Computed values

Crystal & System & Functional & Shortest Zr-Ru distance from the solute [Å] & net Bader charge of the Zr solute [e] & Site volume of the Zr solute from Voronoi tessellation [Å³] \\
\hline
Zr atom at the [1-100]-axis symmetric tilt grain boundary on the (11-22) plane of hcp Ru & preferred segregation site, areal solute density 1/0.95 nm⁻² & DFT-r2SCAN & 2.69 & 1.60 & 15.3 \\